First-principles data

Mg2N5NbTi2 in I41/a, no spin by DFT (r2SCAN) => modulus of rigidity 180 GPa, Young's modulus E 433 GPa
Ge2Pd2Y in I4/mmm by DFT (r2SCAN) => modulus of rigidity 40 GPa, Young's modulus E 108 GPa
B4CTi3 in P63/mmc by DFT (r2SCAN) => modulus of rigidity 244.3 GPa, Young's modulus E 557 GPa
AlK2NaP2 in Ibam by DFT (r2SCAN) => modulus of rigidity 18 GPa, Young's modulus E 45 GPa
ReW in Pm-3m by DFT (r2SCAN) => modulus of rigidity 154 GPa, Young's modulus E 403 GPa
LiMgPtSb in F-43m by DFT (r2SCAN) => modulus of rigidity 34 GPa, Young's modulus E 90 GPa
Cs2F4Hg in I4/mmm by r2SCAN+rVV10 => modulus of rigidity 11 GPa, Young's modulus E 31 GPa
Bi2Ir in P21/c by DFT (r2SCAN) => modulus of rigidity 32 GPa, Young's modulus E 86 GPa
AgInK4Te4 in I222 by r2SCAN+rVV10 => modulus of rigidity 7 GPa, Young's modulus E 19 GPa
Ni2O8Pt3 in R-3m by DFT (r2SCAN) => modulus of rigidity 55 GPa, Young's modulus E 140 GPa
GdIrSn in P-62m by DFT (r2SCAN) => modulus of rigidity 40.7 GPa, Young's modulus E 110 GPa
CNNaO in Fdd2 by DFT (PBE) => modulus of rigidity 6.4 GPa, Young's modulus E 17 GPa
FOV in P-6m2 by DFT (PBE) => modulus of rigidity 54 GPa, Young's modulus E 143 GPa
CaNaO6V2 in C2/m by DFT (r2SCAN) => modulus of rigidity 45 GPa, Young's modulus E 113 GPa
FeMnSiV in P4/nmm by DFT (PBE) => modulus of rigidity 147 GPa, Young's modulus E 369 GPa
MoNi6Sc in Pmm2 by DFT (r2SCAN) => modulus of rigidity 78 GPa, Young's modulus E 207 GPa
B2 RuSc by DFT (r2SCAN) => modulus of rigidity 57 GPa, Young's modulus E 153 GPa; vs lab value: Young's modulus 155 GPa (B2)
As2Li2Pt in P21/c by r2SCAN+rVV10 => modulus of rigidity 37 GPa, Young's modulus E 95 GPa
AlCdLu in P63mc by DFT (r2SCAN) => modulus of rigidity 54.7 GPa, Young's modulus E 132 GPa
CdTe4Tl2 in I-4 by r2SCAN+rVV10 => modulus of rigidity 13 GPa, Young's modulus E 34 GPa
Y2NbBe4S in R3m by DFT (r2SCAN) => modulus of rigidity 65 GPa, Young's modulus E 161 GPa
RbMn3CrO8 in P-3m1 by r2SCAN+rVV10 => modulus of rigidity 31.1 GPa, Young's modulus E 79.4 GPa
Ga3Sc2 in Fdd2 by DFT (r2SCAN) => modulus of rigidity 53 GPa, Young's modulus E 132 GPa
Na2Pb4Pt in P4/mmm by DFT (r2SCAN) => modulus of rigidity 13 GPa, Young's modulus E 34 GPa